Formula; Case; Theory; Remark; Result
a-InGaO (In:Ga = 1:1); O atom (bonded to 3 Ga at 1.81 to 2.04 Å), melt-quench model no. 3, without defects; HSE06 on r²SCAN geometries; "such values missed their lab check; a learned potential made the glass"; quadrupole coupling C_Q of ¹⁷O 5.83 MHz
amorphous InGaZnO4; "O atom (bonded to 1 Ga and 3 Zn; 2.78 Å from the defect) at an O vacancy holding one H (charge -1; as H on metal; the missing O was bonded to 3 In and 1 Ga; nearest metals Ga at 1.5 Å, Zn at 1.9 Å, Ga at 2.2 Å, Zn at 3.2 Å and Ga at 3.3 Å)"; r2SCAN meta-GGA; "such values missed their lab check; a learned potential made the glass; metals trap two of the electrons, and in HSE06 such forms are almost never as stable as charge +1"; "quadrupole coupling C_Q of ¹⁷O -3.33 MHz; field-gradient asymmetry η 0.70"
In-Ga-Zn oxide (amorphous, 3:1:1 metal atomic ratio); "O atom (bonded to 3 In; 1.87 Å from the defect) at interstitial H (charge +1; as a hydroxyl; nearest metals In at 2.5 Å, Ga at 2.6 Å, In at 2.7 Å, In at 2.7 Å and In at 2.8 Å)"; HSE06 on r²SCAN geometries; "such values missed their lab check; a learned potential made the glass"; quadrupole coupling C_Q of ¹⁷O 5.21 MHz
a-InZnO (In:Zn = 1:5); "O atom (bonded to 4 Zn; 3.12 Å from the defect) at an O vacancy holding one H (charge +1; as H on metal; the missing O was bonded to 4 Zn; nearest metals Zn at 1.9 Å, Zn at 2.0 Å, Zn at 2.0 Å, Zn at 2.8 Å and Zn at 3.1 Å)"; LAK on r²SCAN geometries; "such values missed their lab check; a learned potential made the glass"; quadrupole coupling C_Q of ¹⁷O 3.13 MHz
amorphous In-Ga-Zn oxide (In:Ga:Zn = 5:1:3); "O atom (bonded to 2 In and 2 Zn; 3.23 Å from the defect) at an O vacancy (charge 0; the missing O was bonded to 3 In and 1 Ga; nearest metals In at 2.0 Å, In at 2.1 Å, In at 2.3 Å, Ga at 2.6 Å and In at 3.5 Å)"; HSE06 on r²SCAN geometries; "such values missed their lab check; a learned potential made the glass; it may ionize in a larger cell"; quadrupole coupling C_Q of ¹⁷O -2.86 MHz
In-Ga-Zn oxide (amorphous, 2:1:1 metal atomic ratio); "O atom (bonded to 3 In; 3.23 Å from the defect) at interstitial H (charge -1; as a hydroxyl; nearest metals Zn at 2.4 Å, Ga at 2.9 Å, In at 2.9 Å, In at 2.9 Å and In at 3.0 Å)"; LAK on r²SCAN geometries; "such values missed their lab check; a learned potential made the glass; it may ionize in a larger cell; metals trap two of the electrons, and in HSE06 such forms are almost never as stable as charge +1; the sign means little, as η is near 1"; quadrupole coupling C_Q of ¹⁷O 4.07 MHz
In-Ga-Zn oxide (amorphous, 1:3:6 metal atomic ratio); "O atom (bonded to 1 Ga and 3 Zn; to 1 Ga and 2 Zn without the defect; 2.63 Å from the defect) at interstitial H (charge -1; as H on metal; nearest metals Zn at 1.6 Å, Zn at 1.7 Å, Ga at 2.3 Å, Zn at 2.8 Å and In at 3.1 Å)"; r2SCAN meta-GGA; "such values missed their lab check; a learned potential made the glass; usually not the lowest form at this charge"; "quadrupole coupling C_Q of ¹⁷O 4.34 MHz; field-gradient asymmetry η 0.84"
In-Ga-Zn oxide (amorphous, 10:1:1 metal atomic ratio); O atom (bonded to 3 In and 1 Zn at 1.98 to 2.22 Å), melt-quench model no. 3, without defects; r2SCAN meta-GGA; "such values missed their lab check; a learned potential made the glass; the sign means little, as η is near 1"; "quadrupole coupling C_Q of ¹⁷O -1.22 MHz; field-gradient asymmetry η 0.96"
In-Ga-Zn oxide (amorphous, 3:1:2 metal atomic ratio); O atom (bonded to 4 In at 2.15 to 2.27 Å), melt-quench model no. 3, without defects; HSE06 on r²SCAN geometries; "such values missed their lab check; a learned potential made the glass"; quadrupole coupling C_Q of ¹⁷O 3.62 MHz
amorphous In-Ga oxide (In:Ga = 1:2); O atom (bonded to 3 Ga at 1.85 to 1.96 Å), defect-free, quenched sample 2; HSE06 on r²SCAN geometries; "such values missed their lab check; a learned potential made the glass"; quadrupole coupling C_Q of ¹⁷O 5.06 MHz
amorphous In-Ga-Zn oxide (In:Ga:Zn = 2:2:1); O atom (bonded to 2 Ga and 1 Zn at 1.81 to 2.08 Å), defect-free, quenched sample 6; r²SCAN with semicore states; "such values missed their lab check; a learned potential made the glass"; quadrupole coupling C_Q of ¹⁷O 4.90 MHz
amorphous Ga₂O₃; "O atom (bonded to 3 Ga; 2.74 Å from the defect) at an O vacancy holding one H (charge +1; as H on metal; the missing O was bonded to 3 Ga; nearest metals Ga at 1.7 Å, Ga at 1.8 Å, Ga at 2.4 Å, Ga at 3.0 Å and Ga at 3.1 Å)"; HSE06 on r²SCAN geometries; "such values missed their lab check; a learned potential made the glass; includes a lasting rearrangement of the glass"; quadrupole coupling C_Q of ¹⁷O 6.08 MHz
amorphous Ga-Zn oxide (Ga:Zn = 1:1); "O atom (bonded to 1 Ga and 2 Zn; 3.88 Å from the defect) at an O vacancy holding two H (charge +2; as one H on metal and a hydroxyl; the missing O was bonded to 2 Ga and 1 Zn; nearest metals Ga at 1.7 Å, Ga at 2.1 Å, Zn at 2.2 Å, Zn at 3.3 Å and Zn at 3.5 Å)"; LAK on r²SCAN geometries; "such values missed their lab check; a learned potential made the glass; the sign means little, as η is near 1"; quadrupole coupling C_Q of ¹⁷O -3.87 MHz
In-Ga-Zn oxide (amorphous, 1:3:2 metal atomic ratio); "O atom (bonded to 1 In, 1 Ga and 2 Zn; 2.87 Å from the defect) at interstitial H (charge +1; as a hydroxyl; nearest metals Zn at 2.4 Å, Zn at 2.5 Å, In at 2.6 Å, Zn at 2.7 Å and Zn at 3.0 Å)"; r2SCAN meta-GGA; "such values missed their lab check; a learned potential made the glass"; "quadrupole coupling C_Q of ¹⁷O 2.60 MHz; field-gradient asymmetry η 0.89"
a-InZnO (In:Zn = 1:3); "O atom (bonded to 4 Zn; 3.13 Å from the defect) at interstitial H (charge -1; as a hydroxyl; nearest metals Zn at 2.3 Å, Zn at 2.4 Å, Zn at 2.5 Å, Zn at 2.7 Å and Zn at 2.9 Å)"; HSE06 on r²SCAN geometries; "such values missed their lab check; a learned potential made the glass; it may ionize in a larger cell; metals trap two of the electrons, and in HSE06 such forms are almost never as stable as charge +1; includes a lasting rearrangement of the glass"; quadrupole coupling C_Q of ¹⁷O 0.98 MHz
In-Ga-Zn oxide (amorphous, 2:1:2 metal atomic ratio); "O atom (bonded to 1 In, 1 Ga and 2 Zn; 2.94 Å from the defect) at an O vacancy holding one H (charge +1; as H on metal; the missing O was bonded to 1 In and 2 Ga; nearest metals Ga at 2.1 Å, Ga at 2.4 Å, In at 2.7 Å, Zn at 3.2 Å and Zn at 3.2 Å)"; r2SCAN meta-GGA; "such values missed their lab check; a learned potential made the glass"; "quadrupole coupling C_Q of ¹⁷O 3.47 MHz; field-gradient asymmetry η 0.75"
In-Ga-Zn oxide (amorphous, 1:1:4 metal atomic ratio); "O atom (bonded to 1 Ga and 3 Zn; 2.72 Å from the defect) at an O vacancy holding one H (charge -1; as H on metal; the missing O was bonded to 1 In, 1 Ga and 2 Zn; nearest metals Zn at 1.6 Å, In at 1.6 Å, Zn at 2.1 Å, Zn at 2.4 Å and Ga at 2.9 Å)"; r2SCAN meta-GGA; "such values missed their lab check; a learned potential made the glass; it may ionize in a larger cell; metals trap two of the electrons, and in HSE06 such forms are almost never as stable as charge +1"; "quadrupole coupling C_Q of ¹⁷O -2.61 MHz; field-gradient asymmetry η 0.63"
In-Ga-Zn oxide (amorphous, 2:1:3 metal atomic ratio); "O atom (bonded to 2 In and 2 Zn; 2.44 Å from the defect) at an O vacancy holding one H (charge +1; as H on metal; the missing O was bonded to 2 In and 2 Zn; nearest metals In at 1.9 Å, Zn at 1.9 Å, In at 2.4 Å, Zn at 2.4 Å and Zn at 3.7 Å)"; r2SCAN meta-GGA; "such values missed their lab check; a learned potential made the glass"; "quadrupole coupling C_Q of ¹⁷O 2.44 MHz; field-gradient asymmetry η 0.46"
In-Ga-Zn oxide (amorphous, 1:2:1 metal atomic ratio); O atom (bonded to 2 In and 2 Ga at 1.88 to 2.41 Å), melt-quench model no. 2, without defects; HSE06 on r²SCAN geometries; "such values missed their lab check; a learned potential made the glass"; quadrupole coupling C_Q of ¹⁷O 3.53 MHz
In-Ga-Zn oxide (amorphous, 1:4:1 metal atomic ratio); "O atom (bonded to 1 In and 2 Ga; 1.86 Å from the defect) at an O vacancy holding two H (charge +2; as one H on metal and a hydroxyl; the missing O was bonded to 1 In and 2 Ga; nearest metals Ga at 1.6 Å, Ga at 2.0 Å, In at 2.6 Å, Ga at 3.2 Å and Ga at 3.3 Å)"; HSE06 on r²SCAN geometries; "such values missed their lab check; a learned potential made the glass"; quadrupole coupling C_Q of ¹⁷O 5.14 MHz
In-Ga-Zn oxide (amorphous, 3:2:1 metal atomic ratio); "O atom (bonded to 1 In, 2 Ga and 1 Zn; 2.90 Å from the defect) at an O vacancy (charge +2; the missing O was bonded to 2 In, 1 Ga and 1 Zn; nearest metals Zn at 2.5 Å, In at 2.8 Å, Ga at 2.8 Å, In at 3.3 Å and In at 3.5 Å)"; HSE06 on r²SCAN geometries; "such values missed their lab check; a learned potential made the glass; includes a lasting rearrangement of the glass"; quadrupole coupling C_Q of ¹⁷O 1.01 MHz
a-InZnO (In:Zn = 2:1); "O atom (bonded to 3 In; 3.87 Å from the defect) at an O vacancy holding two H (charge 0; as two H on metals; the missing O was bonded to 4 In; nearest metals In at 2.1 Å, In at 2.2 Å, In at 2.7 Å, In at 3.0 Å and In at 3.5 Å)"; HSE06 on r²SCAN geometries; "such values missed their lab check; a learned potential made the glass; the structure isn't a minimum in HSE06"; quadrupole coupling C_Q of ¹⁷O 2.80 MHz
In-Ga-Zn oxide (amorphous, 5:1:6 metal atomic ratio); "O atom (bonded to 1 In and 3 Zn; to 3 Zn without the defect; 3.23 Å from the defect) at interstitial H (charge -1; as a hydroxyl; nearest metals Zn at 2.3 Å, Zn at 2.4 Å, Zn at 2.8 Å, Zn at 2.8 Å and In at 2.8 Å)"; r2SCAN meta-GGA; "such values missed their lab check; a learned potential made the glass; it may ionize in a larger cell; metals trap two of the electrons, and in HSE06 such forms are almost never as stable as charge +1; includes a lasting rearrangement of the glass"; "quadrupole coupling C_Q of ¹⁷O -1.97 MHz; field-gradient asymmetry η 0.25"
In-Ga-Zn oxide (amorphous, 4:2:3 metal atomic ratio); O atom (bonded to 2 In and 1 Ga at 1.79 to 2.16 Å), melt-quench model no. 1, without defects; r2SCAN meta-GGA; "such values missed their lab check; a learned potential made the glass; the sign means little, as η is near 1"; "quadrupole coupling C_Q of ¹⁷O -3.25 MHz; field-gradient asymmetry η 0.92"